Compound & Space group & Case & Theory & Result \\
\hline
SnSi$_2$Ge$_3$ & Cc, #9 & neutral interstitial Sn (Sn$_{i}$), 36-atom supercell & r²SCAN & calculated widest gap near the Fermi level 0.278 eV; calculated gap between filled and empty levels 0.000 eV \\
YTeBr & Pmmn & sheet, 1 layer & MACE-MPA-0+D3(BJ) (machine-learned potential) & cleavage energy 0.19 J/m² \\
TiCr$_2$Mn & F$\bar{4}$3m, #216 & - & PBEsol & density of states within about 0.4 eV of the Fermi level 0.718 states/eV per atom \\
Mg2CdZnSe4 & P3m1 & neutral O interstitial, 32-atom cell & HSE06 & calculated widest gap near the Fermi level 2.373 eV; calculated gap between filled and empty levels 2.373 eV \\
2H-SnS$_2$ & P$\bar{3}$m1, #164 & neutral H interstitial defect (H$_{i}$), 27-atom supercell & r2SCAN+D3(BJ) & largest shift of a host atom 0.193 Å \\
HgRhF$_6$ & R$\bar{3}$, #148 & Sb substituting for Hg (Sb$_{Hg}$), 1/4 substitution & AM05 & net spin moment of the cell 3 μB; largest spin moment on one atom 0.598 μB \\
(1 0 0) Pt$_2$AgZn$_2$ surface & P4/mbm, #127 & 3.7-Å-thick slab & r²SCAN & calculated band gap 0.00 eV \\
Co2Pt3Ni4 & C2/m & (001) surface, 11.1 Å film & HISS & density of states within about 0.2 eV of the Fermi level 0.207 states/eV per atom; spin polarisation near the Fermi level -6.87 %; largest spin moment on one atom 2.484 μB \\